Compound & System & Functional & Remark & Result \\
\hline
H-Ge(111) surface with each top Ge atom singly terminated & etch step (*Ge)GeH2F + HF(g) + H2O(g) → *GeH + GeH2F2(g) + H2O(g) (HF breaking the last Ge-Ge back bond, with H2O as the proton's relay), 1.25 nm² surface cell & RPBE//r2SCAN+rVV10 & r2SCAN+rVV10 missed its lab check on barriers; a higher saddle may lie on the way; the saddle covers only part of the step & barrier height ΔE‡ above the adsorbed pre-reaction complex 1.43 eV; transition-state energy minus the sum of the isolated reactant energies 1.09 eV; transition-state energy relative to the adsorbed products 1.19 eV \\
otherwise uncovered (110) surface of GaSb & reaction C2H5* + H* → C2H6(g) (recombinative desorption) at two top atoms that face each other across a trough (Ga-C2H5 and Sb-H), 1.58 nm² surface cell & ωB97M-V//r2SCAN+rVV10 & r2SCAN+rVV10 missed its lab check on barriers & activation energy barrier (Ea) 1.36 eV; barrier for the back reaction of the adsorbed products 2.34 eV \\
3C-SiC(001) (2×1), H-covered apart from the site & reaction BH3(g) → BH2* + H* (dissociative adsorption) at the two atoms of one dimer (bare Si and bare Si), 1.52 nm² surface cell & HSE06-D3(BJ)//r2SCAN+rVV10 & r2SCAN+rVV10 missed its lab check on barriers & ΔE‡ (from the adsorbed state) 0.17 eV; ΔE‡ measured from the infinitely separated reactants -1.75 eV; activation energy of the reverse reaction 1.92 eV \\
β-Si3N4(0001) with 6.0 NH2 and 6.0 NH per nm² & reaction NH2* + H2O2 → OOH* + NH3 (surface group's replacement), 1.50 nm² cell & r2SCAN+rVV10 & not checked against measurements; a higher saddle may lie on the way; the saddle covers only part of the step & intrinsic activation energy (adsorbed state to transition state) 1.49 eV; energy of the activated complex with the isolated reactants taken as zero 0.77 eV; transition-state energy relative to the adsorbed products 1.53 eV \\
(2×1)-reconstructed Si₀.₅Ge₀.₅(100) surface with each dimer atom terminated by one chlorine atom & etch step Cl2(g) → Cl (held as an anion, near the surface but with no covalent bond to it) + Cl (on the site's neighbour Ge and the site's own Si), with the surface's Ge-Si (the named bond) parted (the first reaction of Cl2 near the Si-Ge dimer bond of (*Ge)2(*GeCl)SiCl), near the site: one Ge that starts bonded to Cl at 2.16, Si at 2.40, Si at 2.41 and Si at 2.46 Å, 1.22 nm² cell & r2SCAN+rVV10 & this method missed its lab check on barriers; another bond may react more easily; one random arrangement of the alloy & barrier height ΔE‡ above the adsorbed pre-reaction complex 0.55 eV; transition-state energy minus the sum of the isolated reactant energies 0.34 eV; reverse barrier height 0.61 eV; overall activation energy (maximum energy increase from any state to any subsequent state) 0.55 eV \\
clean GaN(0001) with N adatoms, strained by −1.5% in its plane & reaction 2 N (adatoms) → N2(g) (desorption of a group V dimer) at two adatoms in neighbouring hollows (bare N and bare N), not counting the cost of moving one adatom there from the 2×2 pattern, 1.02 nm² cell & HSE06-D3(BJ)//r2SCAN+rVV10 & not checked against measurements; a spin crossing wasn't calculated; a structure isn't fully relaxed; its electronic state is in doubt; the forward barrier counts from a state in which a bond has already changed; the path was followed in a higher electronic state & activation barrier relative to an intermediate 3.11 eV \\
ZnF2(110) & ligand transfer F* + B(CH3)3 → CH3* + BF(CH3)2, which hands CH3 to a top Zn atom (originally bonded to 5 F), 1.65 nm² cell & r2SCAN+rVV10 & this method missed its lab check on barriers & barrier height measured from the adsorbed state 1.06 eV; relative energy of the transition state, with the separated reactants as zero 0.19 eV; ETS − E_products(ads) 0.41 eV; overall barrier including desorption (largest rise from any state to a later one) 1.50 eV \\
(2×1)-reconstructed Si(100) surface with each dimer atom capped by a single H & etch step (*Si)2SiI2 → the surface without it + SiI2(g) (SiI2 leaving; once the site has reacted with 1 HI), 1.18 nm² surface cell & RPBE//r2SCAN+rVV10 & r2SCAN+rVV10 missed its lab check on barriers; no saddle was found & activation energy barrier 1.40 eV \\